First-principles data

[r²SCAN+D4] monoclinic Cd(NH₃)F₂·H₂O (space group No. 8): formation enthalpy = -1.23 eV per atom
[r2SCAN] orthorhombic IrPSi(011) surface (space group No. 31): surface energy σ = 1.88 J/m^2
[r²SCAN+rVV10] rhombohedral F₂IPr (space group No. 166) (remark: 4f moments left out): magnetization M = 0.00 μB per atom
[r²SCAN+rVV10] tetragonal Al₂As₄HgSi (space group No. 121): ρ = 5.23 g/cc, E_compound − E_competing phases = 23 meV/atom, atomisation energy per atom = 3.48 eV per atom
[GW (G0W0 from r²SCAN)] orthorhombic B₂O₃ (space group No. 63): theoretical bandgap energy = 9.36 eV; vs lab value: B2O3 (phase not stated): band gap 9.0 eV
[r2SCAN] half-Heusler AuMnSn: B0 = 91 GPa
[r2SCAN] Ca3Ge2Si(BO3)6 (space group P-1): magnetization M = 0.00 μB per atom
[the RPA on formation and cohesion (on r²SCAN's orbitals)] orthorhombic CoMnSc (space group No. 74): E_coh (RPA) = 3.72 eV per atom
[r2SCAN] rhombohedral PdSeSr₂ (space group No. 166): B0 = 41 GPa
[r²SCAN+rVV10] rhombohedral AlIrSr₂ (space group No. 160): formation enthalpy = -0.45 eV per atom
[r2SCAN] monoclinic B₄Nb₃OsTiW (space group No. 6): ρ = 10.41 g/cc, E_compound − E_competing phases = 41 meV/atom, atomisation energy per atom = 7.21 eV per atom, D(EF) = 0.43 per eV per atom
[G0W0 with the Bethe-Salpeter equation (from r²SCAN)] tetragonal BaO₆PbTi₂ (space group No. 107) (remark: estimated for the indirect exciton, with the direct one at 3.35 eV): theoretical optical energy gap from BSE on top of G0W0 = 3.27 eV
[r2SCAN] rhombohedral La₆O₁₂Pa (space group No. 148): site magnetic moment (max.) = 0.15 μB, magnetisation μ0M = 0.04 T, spin polarization ratio at the Fermi energy (absolute value) = 96 %, energy of the lowest non-ferromagnetic order relative to the ferromagnetic state = 11 meV per magnetic atom
[r2SCAN] triclinic AgBi₁₆O₅₆Zr₁₅ (space group No. 1): formation enthalpy = -2.46 eV per atom
[r²SCAN+rVV10] Ra3SnSi3Se (space group C2/m), (22-1) surface: ionisation energy = 3.16 eV
[r2SCAN] cubic Ni₂OZr₄ (space group No. 227) (remark: the magnetic order is undecided): site magnetic moment (max.) = 0.18 μB, magnetisation μ0M = 0.07 T, spin polarization ratio at the Fermi energy (absolute value) = 47 %